PBEsol on HSE06 geometries predicts that a pair made of a vacant oxygen site and a fluorine atom occupying an oxygen lattice site in HfO4Si (I41/amd) (charge 0, spin 1/2, about Cs symmetry, nucleus: Hf with 6 O at 2.09 to 2.26 Å and 1 F at 2.27 Å, 3.05 Å from the atom with the most spin) (remark: hardly checked against measurements for such a metal; this charge is never the stable one; the orbital term is left out, and may be large; the isotropic part lacks core polarization) has a ¹⁷⁷Hf Fermi contact hyperfine interaction of 122 MHz and a ¹⁷⁷Hf anisotropic hyperfine parameter b (A∥ = a + 2b) of 9.01 MHz.

r2SCAN on HSE06 geometries gives a pair made of a titanium atom occupying a hafnium lattice site and a fluorine atom occupying an oxygen lattice site in HfZrO4 (hafnium zirconium oxide) (Pc) (polar orthorhombic phase, Hf and Zr in alternate (001) planes, charge +2, spin 1/2, on the O site with 1 Hf and 2 Zr at a mean 2.11 Å, about C1 symmetry, nucleus: O with 2 Hf at 2.06 to 2.11 Å and 1 Zr at 2.19 Å, 2.78 Å from the atom with the most spin) a ¹⁷O nuclear quadrupole coupling e²Qq/h of 0.85 MHz and a site spin magnetisation (Voronoi-cell integration) of 0.035 electrons.

HSE06 on r2SCAN geometries gives an O atom (bonded to 3 In and 1 Ga; 3.27 Å from the defect) at an O vacancy with one H 2.3 Å away (charge -1; as H on metal; the missing O was bonded to 2 In and 1 Ga; the metals nearest to the vacant site are Ga at 1.4 Å, In at 1.8 Å, In at 2.2 Å, Ga at 3.3 Å and Zn at 3.5 Å) in amorphous InGaZnO4 (cooled at 3 K/ps) (remark: such values missed their lab check; a learned potential made the glass; metals trap two of the electrons, and in HSE06 such forms are almost never as stable as charge +1) a ¹⁷O quadrupolar coupling constant C_Q of 3.90 MHz.

r2SCAN+rVV10 gives the (2×2) phase of oxygen on Ru(0001) (0.25 monolayer, threefold hcp sites) after chlorine adsorption to a coverage of 15.9 atoms nm⁻² (1.01 nm² supercell) (remark: a rebuilt layer, which a real surface needn't reach) a number of broken back bonds per cell of 26.

r2SCAN+rVV10 predicts that the removal of one surface atom as NO(g) on initially clean ZrN(100) with 4.8 nm⁻² of N replaced, each by 2 O (0.84 nm² supercell) (remark: not checked against measurements; a rebuilt layer, which a real surface needn't reach; an upper bound) has a lowest-energy removal cost among the sites examined, any ligands taken off the surface of 9.86 eV.

optB88-vdW//rev-vdW-DF2 gives the reaction SiH4* + Cl* → SiH3* + HCl* on Si-terminated IrSi(011) (axes b < a < c) precovered with 8.9 Cl per nm² (supercell area of 1.57 nm²) (remark: the same calculation in rev-vdW-DF2 missed its lab check on clean surfaces' barriers; DFT didn't follow the whole path) a reverse activation barrier from the separately adsorbed products of 1.43 eV and a change in apparent activation energy relative to the clean surface, both measured from the gas phase of 0.53 eV.

ωB97M-V/SMD//B3LYP-D4 predicts that aqueous scission of the Si-Si bond in Si(OH)F-Si by water, assisted by NH3, on the edge of a 10-atom silicon cage terminated with H, a cluster model of Si (100) (1 M etchant, 3 more waters treated explicitly, associative channel) (remark: this method missed its lab check) has a free energy of the pre-reaction complex with respect to the isolated reactants at 25 °C of 3.5 kJ/mol, a ΔG‡(TS1) vs. separated reactants (Si–O formation + H transfer, 25 °C) of 42.5 kJ/mol, a ΔG for forming the first intermediate, an adduct, from the separate reactants at 25 °C of 4.4 kJ/mol, a Gibbs energy change from the separated reactants to transition state 2 (Si–Si bond scission) at 25 °C of 29.7 kJ/mol, a Gibbs free energy change at 25 °C from the separated reactants to the second intermediate, with the bond broken and a new group bonded to the central atom of -2.8 kJ/mol and a G_rel of the 3rd TS (H transfer, T = 25 °C, zero at separated reactants) of 10.9 kJ/mol.

DFT-r2SCAN gives a free-standing (110) slab, 1.86 nm thick, of RuSi (ruthenium silicide) (Pm-3m) (9-layer slab at 300 K, current in the [001] direction, from site projections within atomic spheres) a fraction of the ballistic conductance carried by layer 1 from the top (Ru/Si) of 20.7 %, a fraction of the ballistic conductance carried by layer 2 from the top (Ru/Si) of 9.8 %, a fraction of the ballistic conductance carried by layer 3 from the top (Ru/Si) of 8.8 %, a fraction of the ballistic conductance carried by layer 4 from the top (Ru/Si) of 7.3 % and a fraction of the ballistic conductance carried by layer 5 from the top (Ru/Si) of 6.9 %.

HSE06 on r2SCAN+rVV10 geometries gives the polar Pca2₁ phase of ZrO2 with 6.25 cat.% La and compensating vacancies on 1.56% of O sites (ε_xx = ε_yy = -3% referred to the polar phase's (001) plane, this phase's own lowest-energy orientation, one SQS realization, Zr30La2O63) (remark: not checked against measurements) a computed band gap (counting any defect levels) of 5.02 eV.

DFT-r2SCAN predicts that vacancy-assisted chromium migration in intermetallic RuTi (Pm-3m) (replacing titanium, with a titanium-site vacancy as its partner) has a Bader charge on Cr at the saddle point of 0.77 e, a magnetic moment of Cr at the transition state of 2.50 μB, a saddle-point relaxation volume of -2.9 Å^3, a nearest chromium-ruthenium distance at the transition state of 2.63 Å and a nearest chromium-titanium distance at the transition state of 3.00 Å.

DFT-r2SCAN gives an O atom (bonded to 2 Ga and 1 Zn; 3.94 Å from the defect) at interstitial H (charge +1; as a hydroxyl; nearest metals Ga at 2.4 Å, Ga at 2.5 Å, Zn at 2.6 Å, Zn at 2.7 Å and Ga at 2.9 Å) in amorphous InGaZnO_x (In/Ga/Zn molar ratio 1/3/6) (remark: not checked against measurements; a learned potential made the glass; without the cell's charged background, about 0.2 eV higher per unit of positive charge; with the core hole its sign may differ) an initial-state O 1s core-level shift (CLS) from the mean O binding energy in the defect-free film of 0.24 eV and an initial-state O 1s core-level binding energy shift relative to the same atom in the defect-free structure of 0.39 eV.

rev-vdW-DF2 predicts that adsorbed atomic N on Si-terminated NbSi2(10-12) precovered with 3.9 × 10¹⁴ Cl atoms/cm² (supercell area of 1.53 nm²) has a shortest N-Si distance (adsorbate N, surface Si) of 1.73 Å and a shortest N-Nb distance (adsorbate N, surface Nb) of 2.23 Å.

DFT-PBEsol gives perovskite-phase SrTiO3 with Bi occupying 2 of the Sr sites and Sc occupying 2 of the Ti sites in 8 formula units (stress-free SQS, single configuration, sp. gr. Cc, pseudocubic c ≥ b ≥ a) (remark: not checked against measurements; the cell is polar, so this may be a frozen ferroelectric's response; omits the quantum motion that keeps real SrTiO3 non-polar; includes local shifts around the defects) a polarization P from ionic displacements and formal charges of 31.7 μC cm⁻².

LAK on r2SCAN geometries predicts that an In atom (neighbours O at 2.05, 2.18, 2.18, 2.18 and 2.41 Å; nearest metal Zn at 3.18 Å; 6.72 Å from the defect) at an O vacancy holding one H (charge 0; as H on metal; the missing O was bonded to 3 In; nearest metals In at 2.1 Å, In at 2.1 Å, In at 2.2 Å, In at 3.1 Å and Zn at 3.5 Å) in amorphous indium-zinc oxide (5:1 In:Zn) (remark: a learned potential made the glass; the structure isn't a minimum in HSE06; it may ionize in a larger cell; this form is never the stable one in HSE06) has a N_s↑ − N_s↓ in the atom's PAW sphere of 0.005 electrons, a p component of the local spin magnetization in the PAW sphere of 0.002 electrons and a d-orbital spin population in the atom's PAW sphere of 0.001 electrons.

PBEsol ΔSCF on r2SCAN+rVV10 geometries predicts that a Ti atom (in Cl3Ti; bonded to 3 Cl, and to 3 O of the surface) of the adsorbed product of the step O-H* + TiCl4 → O-TiCl3* + HCl on TiN(111), with a full layer of O in the places of the next N, and H on one O in three (coverage 1.08 per nm²) (remark: not checked against measurements; an idealized termination; the product may have lower forms; less sure for a transition metal in a compound) has an E_B(Ti 2p3/2) + Φ(adsorbate-free surface) − E_B(Ti 2p3/2 of Ti bonded to 4 Cl in gas-phase TiCl4) of -5.01 eV.

DFT-HSE06 gives a palladium interstitial defect in rhombohedral AlLaO3 (R-3c) (remark: a lower state may be missing; less sure for a partly filled d or f shell; r2SCAN misplaces the host's 4f levels; the host's gap may be too narrow; this method missed its lab check) an E(2+/+) - E_VBM of 2.73 eV, an E_CBM - E(2+/+) of 2.75 eV, an E(+/0) - E_VBM of 3.49 eV and an E_CBM - E(+/0) of 1.99 eV.

PBEsol on r2SCAN geometries gives an additional palladium atom in the amorphous NbN matrix (atom relaxed after insertion at the largest voids, unweighted mean over sites) (remark: not checked against measurements; a learned potential made the glass; the glass settled further at some sites) an E_sol (ref. bulk Pd) of 0.35 eV.

DFT-PBEsol predicts that polar orthorhombic (Pca21) HfO2 with Ba on 6.25% of the cation sites and compensating vacancies on 3.12% of the O sites ((111) film at 0% biaxial strain, one quasi-random Hf30Ba2O62 cell, uniform polarization reversal with oxygen crossing the cation planes, through Pbcm) (remark: not checked against measurements) has a ferroelectric switching barrier of 137.0 meV per formula unit, an energy of the polarization-reversed state with respect to the starting state, for a fixed dopant arrangement of 0.0 meV per formula unit and a P_s along c (ΔP/2) of 61.6 μC cm⁻².

DFT-r2SCAN predicts that tetragonal P42/nmc Hf0.5Zr0.5O2 with Al substituting 6.25% of the cation sites and Cl substituting 3.12% of the anion sites (no applied stress, one SQS realization with cell contents Hf15Zr15Al2O62Cl2) (remark: not checked against measurements) has a pseudocubic lattice parameter, shortest axis of 5.101 Å, an intermediate pseudocubic lattice constant of 5.102 Å and a longest cell edge in the pseudocubic setting of 5.279 Å.

r2SCAN+rVV10//rev-vdW-DF2 predicts that the elementary step Ti(CH3)Cl3* → Ti(CH3)Cl2* + Cl* on the Al termination of Al3Ti(110) at 17.1 nm⁻² H precoverage (supercell area of 1.4 nm²) (remark: the same calculation in rev-vdW-DF2 missed its lab check on clean surfaces' barriers; the search may have missed a lower arrangement of the layer; it binds differently on the clean surface) has a change in apparent activation energy relative to the clean surface, both measured from the gas phase of 0.80 eV.

a collision-limit estimate on r2SCAN-D4//PBE0-D3(BJ) gives the gas-phase reaction Rh(Me-amd)(C2H4)2 → Rh(Me-amd)(C2H4) + C2H4 (Me-amd: N,N'-dimethylacetamidinato) (remark: not checked against measurements) a log10 of an upper bound on the high-pressure rate constant in s⁻¹ at 200 °C of -0.5 and a log10 of an upper bound on the high-pressure rate constant in s⁻¹ at 300 °C of 2.8.

DFT-PBEsol predicts that the band of the rock of CH3 bonded to N (mixed with the antisymmetric deformation of CH3 bonded to N; the highest in wavenumber of 3 such; 2 modes per cell) at the reacting site after the step O-Mo(NMe2)3* → O-MoH(NMe2)2* + MeN=CH2 (earlier: Mo(NMe2)4 binds at O-H and loses NMe2 as HNMe2) on SiO2(101) (α-cristobalite, 4.9 single silanols/nm²) (1.6 nm² surface cell) (remark: such values missed their lab check in r2SCAN+rVV10; the product may have lower forms) has an intensity-weighted mean harmonic frequency of 1236 cm-1.

HSE06 ΔSCF on r2SCAN+rVV10 geometries gives a surface Hf atom (bonded to 6 O, and to 2 F of the adsorbate; 0.8 Å below the adsorbate-free surface's top heavy atom) beside the adsorbed product of the step WF5* → WF4* + F* (earlier: WF6 dissociates at its bond to F) on clean (-111)-oriented monoclinic HfO2 surface (0.76 nm⁻² coverage) (remark: its lab check passed, but had no case like this; its calibration, in a metal, may not carry over; the product may have lower forms; less sure for a transition metal in a compound) a Hf 4f7/2 core-level binding energy (CLBE, from the surface's pre-adsorption vacuum level, aligned to one measured peak) of 22.05 eV.

PBE0-D3(BJ)/SMD//B3LYP-D4 gives the reaction H2O2 + SiCl(OH)2(NHSiH3) → SiH3(NH2) + SiCl(OH)2(OOH) in aqueous solution (1 M undissociated species in pure water, implicit solvent only) (remark: checked against only a few measurements) a Gibbs free energy of reaction at 25 °C of -1.2 kJ/mol.

DFT-r2SCAN gives an In atom (bonded to 6 O at 2.13 to 2.41 Å) in amorphous In-Ga-Zn oxide (In:Ga:Zn = 2:1:3) (defect-free, quenched sample 6) (remark: such values missed their lab check, which had only other elements; a learned potential made the glass) a ¹¹⁵In NQCC (C_Q) of 208 MHz and an EFG asymmetry parameter η of 0.62.

RPBE//rev-vdW-DF2 predicts that the conversion of cyclo[CH(CH3)CH2N(CH3)2SiHO]* into SiHN(CH2CH(CH3)(O))(CH3)2* on nickel(111) has a forward barrier E_a,fwd, referenced to the adsorbed reactant of 1.61 eV.

binary-encounter-Bethe (BEB) theory on G0W0 levels//ωB97X-D3(BJ) gives gaseous AlCl(OH) (name: chloro(hydroxo)aluminium) (remark: not checked against measurements) an electron energy at the peak of the ionisation cross section of 69 eV.

DD-PBE0 on HSE06 geometries predicts that a pair made of zinc on a lattice site and bismuth on a lattice site in diamond cubic Si (Fd-3m) (charge 0, spin 1/2, about Cs symmetry, nucleus: Si with 4 Si at 2.35 to 2.36 Å, 6.05 Å from the atom with the most spin, mean of 2 alike) (remark: probably depends on the cell's size; the isotropic part lacks core polarization) has an isotropic part of the ²⁹Si hyperfine tensor of -4.90 MHz and an axial spin-dipolar term b of the ²⁹Si A-tensor (A∥ = a_iso + 2b) of -3.65 MHz.

HISS + one-dimensional multiphonon theory with HSE06 coupling predicts that a bromine atom occupying an oxygen lattice site in monoclinic Ga2O3 (at the O site with 3 Ga neighbors (average distance 1.91 Å), spin moment 1 μB in the +2 charge state and 0 μB in the +1 charge state) (remark: one charge is never the lowest (negative U); the carrier changes its orbital on the way; the host also self-traps holes; from an extrapolated curve; the repulsion is overstated; such values missed their lab check badly, and real capture can be far faster) has a direct nonradiative multiphonon hole capture cross section at T = 300 K, initial charge state +1 of 3.3e-20 cm².

harmonic transition-state theory on r2SCAN+rVV10//rev-vdW-DF2 predicts that the reaction MoO2Br2* → MoO2Br* + Br* on Mo(321) precovered with 16.2 B per nm² (1.11 nm² cell) (remark: the same calculation in rev-vdW-DF2 missed its lab check on clean surfaces' barriers; the search may have missed a lower arrangement of the layer; may be too fast, as any rise to the separated fragments isn't counted) has a reactive sticking coefficient at 300 °C (log10) of 0.0.

r2SCAN+rVV10 predicts that a Cl atom (in Cl2Hf; bonded to Hf; one of 2 alike) of the adsorbed product of the step O-H* + O-HfCl3* → (O)2HfCl2* + HCl (earlier: HfCl4 binds at O-H and loses Cl as HCl) on hydroxylated α-Al2O3(0001), with 15.3 bridging OH per nm² (coverage 0.73 per nm²) (remark: the product may have lower forms) has a d(Cl–Hf) of 2.48 Å and a vertical offset Δz from the highest non-H atom of the pre-adsorption surface of 2.8 Å.

rev-vdW-DF2 on r2SCAN+rVV10 geometries predicts that one triplet O2 molecule in glassy Nb2O5 (at one cell's bottleneck, in a ring of 5 Nb and 5 O atoms, centred 2.16 Å from the nearest atom of the undisturbed glass, closest contact O to O 2.47 Å) (remark: not checked against measurements; a learned potential made the glass; the search can miss sites where the gas takes an electron or reacts) has an E_a for permeation (highest transition state on the easiest route through the glass vs. the free gas) of 1.46 eV and an activation energy for diffusion, from the most stable site to the top of the easiest path through the glass of 1.46 eV.